Computed values

At the EAM (force field) level, MgTi$_3$Fe$_4$ in R$\bar{3}$m, rhombohedral shows a volume of 14.8 Å³/atom.
At the revTPSS level, Ti2Rh in I4/mmm (-1.5% uniaxial strain along [001]) shows a density of states within about 0.2 eV of the Fermi level of 0.479 states/eV per atom and a mean Fermi velocity of 4.018 10⁵ m/s.
According to DFT (PBEsol), W$_2$FeB$_2$ in P4/mbm, tetragonal (+1.5% uniaxial strain along [001]) (remark: doubtful) has a magnetocrystalline anisotropy (positive for an easy axis) of 0.114 meV/atom and a magnetocrystalline anisotropy per volume (positive for an easy axis) of 1.761 MJ/m³.
According to GW (G0W0 from r2SCAN), In$_4$Ga$_2$P$_5$As in P3m1, trigonal has a calculated band gap of 0.95 eV.